Calculated properties

## 2×2 Al adatom structure of clean AlN(000-1), neutral Ga atom on Al's site, lateral cell area of 1.00 nm²
rev-vdW-DF2//r²SCAN+rVV10 results
remark: r2SCAN+rVV10 missed its lab check
segregation energy from the sixth atomic layer to an adatom's place (negative if favourable): -0.50 eV
segregation energy from the sixth atomic layer to the second atomic layer, negative if favourable: -0.12 eV
ΔE_seg (L6 → L4), <0 favourable: 0.00 eV

## H-covered GaN(0001)-2×2 with N adatoms, neutral As atom on N's site, 1.05 nm² cell
r²SCAN+rVV10 results
remark: this method missed its lab check
segregation energy from the sixth atomic layer to an adatom's place (negative if favourable): -3.13 eV
segregation energy from the sixth atomic layer to the second atomic layer, negative if favourable: -3.85 eV
ΔE_seg (L6 → L4), <0 favourable: -0.32 eV

## clean Ge(111)-2×2 with adatoms, neutral P atom on Ge's site, 1.66 nm² cell
RPBE//r²SCAN+rVV10 results
remark: r2SCAN+rVV10 missed its lab check
segregation energy from the sixth atomic layer to an adatom's place (negative if favourable): 0.11 eV
segregation energy from the sixth atomic layer to the top atomic layer (a site that bears an adatom) (negative if favourable): -0.42 eV
segregation energy from the sixth atomic layer to the top atomic layer (a threefold site) (negative if favourable): -0.72 eV
segregation energy from the sixth atomic layer to the second atomic layer, negative if favourable: -0.64 eV
ΔE_seg from layer 6 to layer 3, negative when the atom prefers layer 3: -0.32 eV

## clean Si(111) 2×2 surface with Si adatoms, neutral Sb atom on Si's site, lateral cell area of 1.54 nm²
rev-vdW-DF2//r²SCAN+rVV10 results
remark: r2SCAN+rVV10 missed its lab check
segregation energy from the sixth atomic layer to an adatom's place (negative if favourable): -1.60 eV
segregation energy from the sixth atomic layer to the top atomic layer (a site that bears an adatom) (negative if favourable): -1.04 eV
segregation energy from the sixth atomic layer to the top atomic layer (a threefold site) (negative if favourable): -1.54 eV
segregation energy from the sixth atomic layer to the second atomic layer, negative if favourable: -0.66 eV
ΔE_seg from layer 6 to layer 3, negative when the atom prefers layer 3: -0.36 eV

## clean Si(111) 2×2 surface with Si adatoms, neutral P atom on Si's site, lateral cell area of 1.54 nm²
r²SCAN+rVV10 results
remark: this method missed its lab check
segregation energy from the sixth atomic layer to an adatom's place (negative if favourable): -0.21 eV
segregation energy from the sixth atomic layer to the top atomic layer (a site that bears an adatom) (negative if favourable): -0.33 eV
segregation energy from the sixth atomic layer to the top atomic layer (a threefold site) (negative if favourable): -1.24 eV
segregation energy from the sixth atomic layer to the second atomic layer, negative if favourable: -0.41 eV
ΔE_seg from layer 6 to layer 3, negative when the atom prefers layer 3: -0.37 eV

## 2×2 Ga adatom structure of clean GaN(000-1), neutral Si atom on Ga's site, lateral cell area of 1.05 nm²
r²SCAN+rVV10 results
remark: this method missed its lab check; the polar slab has an unscreened field; the reference has a trapped carrier, so it depends on that one's depth
segregation energy from the sixth atomic layer to an adatom's place (negative if favourable): 1.42 eV
segregation energy from the sixth atomic layer to the second atomic layer, negative if favourable: -0.84 eV
ΔE_seg (L6 → L4), <0 favourable: -0.12 eV

## N-adatom 2×2 surface of GaN(0001), covered with H, neutral O atom on N's site, lateral cell area of 1.05 nm²
rev-vdW-DF2//r²SCAN+rVV10 results
remark: r2SCAN+rVV10 missed its lab check; includes a rearrangement of the surface; the polar slab has an unscreened field
segregation energy from the sixth atomic layer to an adatom's place (negative if favourable): -0.36 eV

## clean Si(111) 2×2 surface with Si adatoms, neutral Al atom on Si's site, lateral cell area of 1.54 nm²
r²SCAN+rVV10 results
remark: this method missed its lab check; the reference has a trapped carrier, so it depends on that one's depth
segregation energy from the sixth atomic layer to an adatom's place (negative if favourable): -1.24 eV
segregation energy from the sixth atomic layer to the top atomic layer (a site that bears an adatom) (negative if favourable): -0.84 eV
segregation energy from the sixth atomic layer to the top atomic layer (a threefold site) (negative if favourable): -0.55 eV
segregation energy from the sixth atomic layer to the second atomic layer, negative if favourable: -0.53 eV
ΔE_seg from layer 6 to layer 3, negative when the atom prefers layer 3: -0.34 eV

## 2×2 Ga adatom structure of clean GaN(000-1), neutral Mg atom on Ga's site, lateral cell area of 1.05 nm²
RPBE//r²SCAN+rVV10 results
remark: r2SCAN+rVV10 missed its lab check; may include the trapping of the dopant's carrier; the polar slab has an unscreened field
segregation energy from the sixth atomic layer to an adatom's place (negative if favourable): -1.84 eV
segregation energy from the sixth atomic layer to the second atomic layer, negative if favourable: -1.18 eV
ΔE_seg (L6 → L4), <0 favourable: -0.10 eV